Computed values

Within r2SCAN on HSE06 geometries, interstitial N neighboring Sn on a lattice site in Si-I (charge 0, spin 1/2, about Cs symmetry, nucleus: Si with 4 Si at 2.29 to 2.36 Å, 2.29 Å from the atom with the most spin, mean of 2 alike) (remark: sensitive to the k-mesh; the isotropic part lacks core polarization) is found to have an isotropic part of the ²⁹Si hyperfine tensor of -14.0 MHz and a ²⁹Si anisotropic HFCC A_aniso (A∥ = A_iso + 2A_aniso) of -1.06 MHz.